Computed values

unpassivated, adsorbate-free Ge(001) surface, 2×1, reaction SiH2Cl2(g) → SiHCl2* + H* (dissociative adsorption) at the two atoms of one dimer (bare Ge and bare Ge), slab model with a 2.56 nm² lateral cell by r²SCAN+rVV10 => Si-Ge distance at the transition state (a bond that the reaction forms) 2.66 Å, H-Ge distance at the transition state (a bond that the reaction forms) 1.75 Å, Si-H distance at the transition state (a bond that the reaction breaks) 1.67 Å, lower bound on the transition state's imaginary frequency 88 cm-1
Cl-passivated Si(001)-(2×1), reaction SiCl2(g) + Cl* → SiCl3* (insertion in a surface bond) at a surface Ge atom next to Si, slab model with a 2.36 nm² lateral cell by r²SCAN+rVV10 => Si-Ge distance at the transition state (a bond that the reaction forms) 2.90 Å, Si-Cl distance at the transition state (a bond that the reaction forms) 2.43 Å, Ge-Cl distance at the transition state (a bond that the reaction breaks) 2.35 Å, lower bound on the transition state's imaginary frequency 106 cm-1